1. Pt$_3$Au-coated iridium (111) at 120 °C under a strain of +1.5%: our DFT code (PBE) minimum site-exchange energy with the second layer 0.79 eV, temperature at which desorption occurs 401 K, CO surface coverage 0.49 ML
2. Cu$_3$Pd/Cu(111) (ε = +2%, T = 400 °C, p = 100 Pa): RPBE minimum site-exchange energy with the second layer 0.14 eV, E$_{act}$ for O + H 0.85 eV
3. Ir3Pd/Ir(111) at −2% strain, 25 °C, 1 Pa: RPBE minimum site-exchange energy with the second layer 0.64 eV, E$_{act}$ for O + H 1.26 eV, E$_{act}$ for OH + H 0.51 eV
4. +1% strained Pt/Ir/Au(111) surface at a temperature of 300 °C and a pressure of 100 Pa: our DFT code (PBE) minimum site-exchange energy with the second layer -0.02 eV, E$_{act}$ for O + H 0.97 eV, E$_{act}$ for OH + H 0.68 eV, log₁₀ of the cleaning time t$_{clean}$ in s -4.10
5. Pd3Ge/Ag(111) at −2% strain, 285 °C: our DFT code (PBE) minimum site-exchange energy with the second layer -0.10 eV, ΔE for CO adsorption -1.55 eV, metal–adsorbate stretching frequency of CO adsorbed atop 390 cm^-1, atop CO C-O stretch 2052 cm^-1
6. Rh$_3$Pt/Ru(0001) (ε = −2%, T = 320 °C, p = 10000 Pa): VASP (RPBE) minimum site-exchange energy with the second layer 0.28 eV, E$_{act}$ for O + H 1.18 eV, E$_{act}$ for OH + H 0.78 eV, log₁₀ of the cleaning time t$_{clean}$ in s -1.71
7. Pt3Ru/Rh(111), 250 °C, 10000 Pa: our DFT code (PBE) minimum site-exchange energy with the second layer -0.24 eV, E$_{act}$ for OH + H 0.33 eV, log₁₀ of the cleaning time t$_{clean}$ in s -5.90
8. Pd$_3$Au on Au(111) at 250 °C: VASP (RPBE) minimum site-exchange energy with the second layer -0.51 eV, ΔE for CO adsorption -1.72 eV, metal–adsorbate stretching frequency of CO adsorbed atop 428 cm^-1, atop CO C-O stretch 2063 cm^-1